DFT results

Q: What does HSE06 give for K2TeBr2Cl4 [I4/m, No. 87]?
A: The theoretical minimum direct band gap is 3.34 eV, the theoretical band gap in the presence of spin-orbit coupling is 2.84 eV and the theoretical minimum direct band gap with spin-orbit coupling is 3.22 eV.

Q: What does r²SCAN+rVV10 give for CuAs4S3Cl [Pbcm, No. 57]?
A: The elastic modulus c44 is 10.1 GPa, the elastic modulus c55 is 10.8 GPa and the elastic modulus c66 is 7.4 GPa.

Q: What does r2SCAN give for Na2Lu2B2TeO10 [P2_1/c, No. 14]?
A: The theoretical band-gap energy is 3.84 eV.

Task: estimate the r²SCAN+rVV10 result for C28H22N2O18Sm2 [P-1].
Answer: effective mass of electrons at an angle of 28° to [1−11] 9.9 m_0, effective mass of electrons at an angle of 17° to [10−1] 16 m_0 and effective mass of electrons at an angle of 23° to [111] 39 m_0

Q: What does r2SCAN give for Mn4Pt15Zn [P4/mmm]?
A: The DOS at the Fermi level (SOC included) is 0.78 per eV per atom and the atomization energy per atom with SOC is 5.04 eV per atom.

Task: estimate the r2SCAN result for Li3P11 [Cm, No. 8].
Answer: Bader volume averaged over Li sites 4.0 Å³ and Bader volume averaged over P sites 25.2 Å³

Q: What does r²SCAN+U give for MnHfTaO6 [P4_2nm, No. 102]?
A: The absolute value of the spin moment μS at the Mn site (SOC included) is 3.41 Bohr magnetons.

Q: What does r²SCAN+rVV10 give for C13H14O6 [P-1, No. 2]?
A: The formation energy is -0.42 eV per atom.

Q: What does r²SCAN+U+rVV10 give for KHgCrCl6 [P-31c, No. 163]?
A: The effective mass of conduction electrons within the a–b plane is 48 m_0.

Task: estimate the r2SCAN result for Sc4ZrIn5 [P4/mmm].
Answer: reflectance at a wavelength of 450 nm 49 %, reflectance at a wavelength of 550 nm 47 %, reflectance at a wavelength of 633 nm 48 % and reflectance at a wavelength of 650 nm 48 %

Q: What does r2SCAN give for pyrochlore Sm2Tc2O7?
A: The average technetium spin moment with its induced spin polarisation included is 2.81 Bohr magnetons.

Q: What does r2SCAN give for Ca3AlTi2Si3O14F [P-1, No. 2]?
A: The V/N is 11.3 A^3/atom.

Task: estimate the r2SCAN result for Ta2Nb [I4/mmm, No. 139].
Answer: volume-normalised absorption cross-section of a small spherical particle in water over 400–700 nm 17 μm²/μm³ and volume-normalised absorption cross-section of a small spherical particle in water over 700–1350 nm 3.9 μm²/μm³

Q: What does r2SCAN give for Ti2RhN [R-3m, No. 166]?
A: The volume-normalised absorption cross-section of a small spherical particle in water over 400–700 nm is 14 μm²/μm³ and the volume-normalised absorption cross-section of a small spherical particle in water over 700–1350 nm is 4.2 μm²/μm³.

Q: What does r²SCAN+SOC give for caesium lanthanum sulfate [P2_1/c, No. 14]?
A: The SOC-induced valence-band spin splitting is 0.00 meV, the VB spin-splitting coefficient α is 0.00 eV Å, the conduction-band spin splitting is 0.00 meV and the conduction-band spin-splitting constant α is 0.00 eV Å.

Q: What does r2SCAN give for Y2HfIr4Si3 [P-4m2, No. 115]?
A: The λ at the reflectance dip is 490 nm and the R at the reflectance dip is 41 %.